First-principles data

* intermetallic CaNi4Sn2 [I4/mcm], (1 0 1) face, slab thickness = 5.4 Å: LDA (remark: doubtful: it includes the strain energy of another functional's geometry) surface energy σ 1.46 J/m²
* Po3Ra [P4/mbm], (1 0 0) face, slab thickness = 12.3 Å: BEEF-vdW (remark: doubtful: it includes the strain energy of another functional's geometry) surface energy σ 0.27 J/m²
* intermetallic ZrV4Ru5 [P4/mmm], (1 1 0) face, slab thickness = 4.2 Å: HSE06 (remark: doubtful: it includes the strain energy of another functional's geometry) surface energy σ 2.52 J/m²
* intermetallic Ni5CuAl4 [P4/mmm], (1 1 0) face, slab thickness = 8.1 Å: r²SCAN surface energy σ 1.79 J/m²
* intermetallic PtCuAl4 [C2/m], (1 0 0) face, slab thickness = 20.2 Å: r²SCAN surface energy σ 1.36 J/m²
* intermetallic Pt2NiCu3 [C2/m], (1 1 0) face, slab thickness = 10.1 Å: GGA-PBEsol surface energy σ 2.41 J/m²
* V5GaGe2 [I4/mcm], (101) surface, 6.4 Å film: GGA-PBEsol surface energy σ 2.32 J/m²
* intermetallic MnRuNiAl [F-43m], (1 1 0) face, slab thickness = 8.2 Å: HSE06 (remark: doubtful: it includes the strain energy of another functional's geometry) surface energy σ 2.11 J/m²
* magnesium indium nitride Mg2InN [P6_3/mmc], (11-20) face, slab thickness = 4.8 Å: PET-OMAD-S (machine-learned potential) surface energy σ 1.30 J/m²
* intermetallic Ti6WAl5 [Cmmm], (0 1 0) face, slab thickness = 6.2 Å: SevenNet-0 (machine-learned potential) surface energy σ 1.71 J/m²
* intermetallic PtSn4 [P4/nbm], (1 0 0) face, slab thickness = 9.7 Å: LDA (remark: doubtful: it includes the strain energy of another functional's geometry) surface energy σ 0.87 J/m²
* Ta2AlC MAX phase [P63/mmc], (10-10) surface, 10.6 Å film: HSEsol+SOC (remark: doubtful: it includes the strain energy of another functional's geometry) surface energy σ 3.45 J/m²
* HfCoAl [P-62m], (10-10) surface, 5.9 Å film: GGA-PBEsol surface energy σ 2.43 J/m²
* YScFe2CGe2 [Cm], (010) surface, 5.8 Å film: MACE-MPA-0 (machine-learned potential) surface energy σ 1.72 J/m²
* intermetallic Co8Sn [I4/mmm], (1 0 1) face, slab thickness = 9.7 Å: GGA-PBEsol surface energy σ 2.52 J/m²
* Ti5Ni7 [P-3m1], (10-10) surface, 4.1 Å film: PET-OMat-S (machine-learned potential) surface energy σ 2.15 J/m²
* intermetallic W2IrRh [P4/mmm], (1 1 0) face, slab thickness = 5.8 Å: r2SCAN+SOC (remark: doubtful: it includes the strain energy of another functional's geometry) surface energy σ 3.53 J/m²
* CdS3SeZn3 [Cm], (0 1 0) face, slab thickness = 7.8 Å: PET-OMat-S (machine-learned potential) surface energy σ 0.30 J/m²
* intermetallic AgCu9 [Cmmm], (1 0 0) face, slab thickness = 3.6 Å: HSE06 (remark: doubtful: it includes the strain energy of another functional's geometry) surface energy σ 1.31 J/m²
* yttrium copper aluminum germanide Y3CuAl3Ge2 [P-62m], (10-10) face, slab thickness = 6.0 Å: PET-OMAD-S (machine-learned potential) surface energy σ 1.22 J/m²
* KLaS2 [R-3m], (11-20) surface, 10.6 Å film: GGA-PBEsol surface energy σ 0.72 J/m²
* barium lanthanum oxide Ba4LaO5 [I4], (1 0 0) face, slab thickness = 4.3 Å: HSEsol (remark: doubtful: it includes the strain energy of another functional's geometry) surface energy σ 0.58 J/m²
* indium aluminum fluoride In2AlF6 [C2/m], (0 1 0) face, slab thickness = 14.5 Å: SG4 (remark: doubtful: it includes the strain energy of another functional's geometry) surface energy σ 0.17 J/m²
* intermetallic ScAg2Zn [P4mm], (1 1 0) face, slab thickness = 11.7 Å: LDA (remark: doubtful: it includes the strain energy of another functional's geometry) surface energy σ 1.22 J/m²
* rutile-type PdF2 [P42/mnm], (001) surface, 3.5 Å film: GGA-PBEsol surface energy σ 0.59 J/m²
* zirconium nitride Zr3N2 [R-3c], (0001) face, slab thickness = 10.4 Å: LDA (remark: doubtful: it includes the strain energy of another functional's geometry) surface energy σ 2.75 J/m²
* intermetallic CaNi2Cu4 [I4/mmm], (1 0 1) face, slab thickness = 11.3 Å: r2SCAN+rVV10 surface energy σ 1.97 J/m²
* RhCu4Al5 [P4/m], (110) surface, 4.6 Å film: MACE-MPA-0 (machine-learned potential) surface energy σ 1.41 J/m²
* cadmium mercury zinc telluride CdHgZn3Te5 [R3m], (11-20) face, slab thickness = 6.6 Å: r2SCAN+D4 surface energy σ 0.35 J/m²
* TiCu8 [I4/mmm], (100) surface, 7.7 Å film: HSEsol (remark: doubtful: it includes the strain energy of another functional's geometry) surface energy σ 1.70 J/m²
* MgPtPdAl [F-43m], (110) surface, 17.4 Å film: r2SCAN+SOC (remark: doubtful: it includes the strain energy of another functional's geometry) surface energy σ 1.26 J/m²
* IrIn3 [Pnma], (110) surface, 13.9 Å film: vdW-DF3-opt1 (remark: doubtful: it includes the strain energy of another functional's geometry) surface energy σ 0.99 J/m²